DFT results

With TM, we obtain for VFe2Sn3 (space group Cmmm) a net spin moment of 0.83 μB per atom.
With WC, we obtain for CrCd3 (space group Pm-3m) (remark: not the ground state) a net spin moment of 0.95 μB per atom.
Calculations on RbKMoCl4Br2 (space group C2) with r2SCAN yield a net spin moment of 0.22 μB per atom.
With HSE06, we obtain for Cs2CrF5 (space group P4/mmm) a net spin moment of 0.00 μB per atom.
Calculations on HfZrVTe6 (space group R3) with SCAN+rVV10 yield a net spin moment of 0.19 μB per atom.
With HSE03, we obtain for RuCo2NiSi2 (space group P3m1) a net spin moment of 0.64 μB per atom.
Calculations on MnFe5Pd2 (space group Pmmm) with r2SCAN yield a net spin moment of 2.40 μB per atom.
Calculations on MoAg4 (space group I4/m) with LDA (remark: doubtful: the run may have ended in a false, metastable or unconverged electronic or spin state) yield a net spin moment of 0.00 μB per atom.